Computed values

anatase-type TiO2 with Ti-site co-doping by 1 Y and 1 P per 8 formula units, most stable arrangement identified, unstressed, Cm (No. 8), ideal anatase frame with a ≤ b, mechanically clamped monodomain at 0 K
functional: DFT (LDA)
remark: the same calculation in r2SCAN+rVV10 missed its lab check; the anatase cell is partly reconstructed
permittivity between fields of ±1 MV/cm (along b): 32.2
polarization induced by 1 MV/cm (along b, in the stiffer sense): 2.75 μC/cm²
energy density stored at 1 MV/cm (along b, in the stiffer sense): 1.36 J/cm³
polarization induced by 1 MV/cm (along b, in the softer sense): 2.77 μC/cm²
energy density stored at 1 MV/cm (along b, in the softer sense): 1.38 J/cm³

a-HfO2 with OH coverage of 6.7 nm⁻², C atom (bonded to H and 2 N) of intact adsorbed imidazole, adsorbate coverage of 0.84 per nm²
functional: r2SCAN on r2SCAN+rVV10 geometries
remark: one small patch, and a learned potential made the glass
Bader charge of C (ground state): 1.04 e
Bader charge of C (with the core hole, counting its charge): -0.20 e
adsorbate's gain of Bader electrons with the core hole (which overstates the charge transfer): 0.15

CH2NC_ads → CH2_ads + CN_ads on Mo2N(001) (β phase, Mo/N surface termination)
functional: harmonic transition-state theory on RPBE//rev-vdW-DF2
log10 of the backward rate constant in s⁻¹ (300 °C, per site at unit coverages): 0.1

hydroxylated h-La2O3(0001) (rearranged, surface OH) after OH → Br substitution at 5.0 nm⁻², surface unit cell of 1.20 nm²
functional: r2SCAN+rVV10
remark: a rebuilt layer, which a real surface needn't reach
highest occupied level of the slab's upper half (relative to vacuum): -7.00 eV
lowest unoccupied level of the slab's upper half (relative to vacuum): -3.15 eV

CH3OH adsorbed on Si-terminated PtSi(011) (axes b < a < c)
functional: r2SCAN+rVV10//rev-vdW-DF2
remark: the same calculation in rev-vdW-DF2 missed its lab check on binding energies
harmonic free energy of adsorption at 10 Pa (200 °C): 0.19 eV
harmonic free energy of adsorption at 10 Pa (300 °C): 0.43 eV
harmonic free energy of adsorption at 10 Pa (400 °C): 0.66 eV

GaMe3 adsorbed on fluorinated wurtzite ZnO(10-10), with 11.9 F per nm², molecularly adsorbed at 0.75 per nm²
functional: r2SCAN+rVV10
remark: not checked against measurements; partly dissociated, with a bond stretched by over 18%; the surface is metastable, as it has a lower form; at best metastable, as a reacted form is lower in r2SCAN+rVV10; a bond of the surface opens
adsorption energy (negative if bound): -1.07 eV

As-doped 3C-SiC (F-43m, 4.5×10²⁰ cm⁻³, 0.926% of Si sites substituted), neutral dopants in a periodic supercell, undoped r2SCAN lattice parameters, without SOC
functional: DFT (r2SCAN)
remark: the same calculation in HSE06 missed its lab check
optical effective mass (undoped host with as many electrons in rigid bands): 0.327 m_e
unscreened plasma energy (undoped host with as many electrons in rigid bands): 1.38 eV

a regular Ga-O bond near the interface of amorphous Al2O3 on amorphous In3GaZn2O8, 0.4 Å into the amorphous Al2O3 from interface 1, total charge 0, reaction: Ga-O + NH3 → Ga-NH2 + H-O
functional: DFT (r2SCAN)
remark: one path at one site in one model; a doubtful saddle; no saddle lies above both ends; the products have a lower arrangement; only H's modes are counted; not checked against measurements
zero-point correction to the forward barrier (with hydrogen): -0.035 eV
zero-point correction to the forward barrier (with deuterium): -0.024 eV
zero-point correction to the reverse barrier (with hydrogen): 0.000 eV
zero-point correction to the reverse barrier (with deuterium): 0.000 eV
zero-point correction to the reaction energy (with hydrogen): -0.035 eV
zero-point correction to the reaction energy (with deuterium): -0.024 eV

In2O3 with an amorphous structure, O atom (bonded to 4 In at 2.14 to 2.32 Å), quenched, defect-free, sample ID 2
functional: DFT (r2SCAN)
remark: such values missed their lab check; a learned potential made the glass; the sign means little, as η is near 1
quadrupole coupling C_Q of ¹⁷O: -1.55 MHz
field-gradient asymmetry η: 0.99

TiSi2 (space group Cmcm), randomly placed Ti atoms on Si sites, 3.0 per 100 lattice sites, or 5% of the Si sites, atoms at rest, averaged over directions
functional: PBEsol + Kubo-Greenwood
remark: not checked against measurements
residual resistivity: 121 μΩ cm
residual resistivity per defect concentration: 40 μΩ cm per % of sites

aqueous cleavage of the Si-Si bond of SiH3-SiH3 (a cluster model of silicon) by HF with HCl, direct mechanism with no adduct intermediate, 3 additional explicit waters, preformed etchant complex at 1 mol/L
functional: PBE0-D3(BJ)/SMD//B3LYP-D4
remark: this method missed its lab check
Gibbs energy barrier at 25 °C (largest rise from the reactants or any minimum reached first): 116.9 kJ/mol
log10 of the Eyring rate per bond in s⁻¹ (25 °C, 1 mol/L of preassociated etchant): -7.7

amorphous InGaZnO4 generated with a cooling rate of 270 K/ps, O atom (bonded to 2 Ga and 1 Zn; 2.90 Å from the defect) at an O vacancy (charge 0; the missing O was bonded to 2 In and 1 Ga; nearest metals In at 1.0 Å, In at 2.2 Å, Ga at 2.9 Å, Ga at 3.4 Å and Zn at 3.7 Å)
functional: HSE06 on r2SCAN geometries
remark: such values missed their lab check; a learned potential made the glass; the structure isn't a minimum in HSE06
quadrupole coupling C_Q of ¹⁷O: 4.07 MHz

CN adsorbed on Hf/N-terminated HfN(100), 1.03 nm² surface supercell
functional: rev-vdW-DF2
remark: the surface itself rearranges
work function (7.8 per nm²): 6.04 eV
mean Bader charge per adsorbate (7.8 per nm²): -0.68 e

Si(100)-(2×1), with one H on each dimer atom, C atom (in C5H3F6O2; bonded to 3 F and C; one of 2 alike) of reacted hexafluoroacetylacetone (enol) (turned into C5H3F6O2 (with H from the slab, on Si)), coverage 0.85 per nm²
functional: HSE06 ΔSCF on r2SCAN+rVV10 geometries
remark: not checked against measurements; other products may be lower
core-level C 1s binding-energy shift (relative to C bonded to 3 F and C in gaseous Hhfac, 1.34, 1.34, 1.34 and 1.52 Å from its heavy neighbours): -2.11 eV

gaseous AlS, name: aluminium monosulfide
functional: CCSD(T)//ωB97X-D3(BJ)
remark: not checked against measurements
vertical ionization energy: 9.33 eV
adiabatic ionization energy: 9.14 eV
vertical electron affinity: 2.63 eV
adiabatic electron affinity: 2.69 eV
anion vertical detachment energy: 2.70 eV

Ru(CO)4(a) → Ru(CO)3(a) + CO(a) at the Al-terminated RuAl(100) surface
functional: rev-vdW-DF2
remark: this method puts whole depositions too far uphill
reaction energy (each species adsorbed separately): -0.68 eV

Zn single atom on pristine 1T-phase SnS2 monolayer, free-standing
functional: r2SCAN+rVV10
remark: this method missed its lab check; may not be converged
energy relative to the free atom (at the transition state for passing through): 2.42 eV
energy relative to bulk Zn (at the transition state for passing through): 4.10 eV

pair of neutral Tc and Os atoms in vacuum, state: lowest found, energy reference: free atoms
functional: scalar-relativistic MP2
remark: not checked against measurements; lacks spin-orbit coupling, which matters here; less sure, as one determinant describes the pair poorly
interaction energy (1.8 Å apart): -2.053 eV

AlMe2Cl adsorbed on hydroxylated monoclinic ZrO2(001), with 7.5 bridging OH per nm², molecularly adsorbed at 0.93 per nm²
functional: r2SCAN+rVV10
deformation energy of the surface: 0.63 eV
deformation energy of the adsorbate: 0.70 eV
interaction energy of the deformed adsorbate and surface: -3.54 eV
nonlocal dispersion term of the adsorption energy: -0.42 eV

Ru (ruthenium) (space group P63/mmc), (0001) cleavage with Cu replacing Ru atoms at the fracture plane, 3.95 Cu atoms/nm² (1 per 4 primitive surface cells), charge-neutral supercell, cleaved between atomic layers 2.13 Å apart
functional: PBEsol on rescaled r2SCAN geometries
remark: not checked against measurements
relaxed work of separation (both faces together): 5.46 J/m²

MoCl(CO)4⁻ + CO dissociation channel of gas-phase MoCl(CO)5⁻
functional: ωB97M-V//ωB97X-D3(BJ)
remark: not checked against measurements
dissociation energy at 0 K: 1.01 eV

elementary step BBB* → B2* + B* at the Ni/Si-terminated (111) surface of NiSi
functional: harmonic transition-state theory on RPBE//rev-vdW-DF2
remark: the saddle has no imaginary mode on a rigid slab; the barrier may be too low, as DFT didn't follow the whole path
log10 of the backward rate constant in s⁻¹ (300 °C, per site at unit coverages): 2.7

GaF3(01-12) at its fivefold site, ligand transfer F* + BCl3 → Cl* + BFCl2, which hands Cl to a top Ga atom (originally bonded to 5 F), surface unit cell of 2.01 nm²
functional: HSE06-D3(BJ)//r2SCAN+rVV10
remark: r2SCAN+rVV10 missed its lab check on barriers; a lower path may exist; the saddle may be that of another motion
activation barrier (from the adsorbed state): 0.19 eV
transition-state energy (relative to the separated reactants): -0.84 eV
reverse barrier (from the adsorbed products): 0.03 eV

NbSi2 (niobium disilicide) (space group P6222), randomly distributed O interstitials, c = 3.2/100 per lattice site
functional: r2SCAN on PBEsol geometries
rough share of the projected density of states at the Fermi level (on Nb): 85 %
rough share of the projected density of states at the Fermi level (on Si): 14 %
rough share of the projected density of states at the Fermi level (on O): 1 %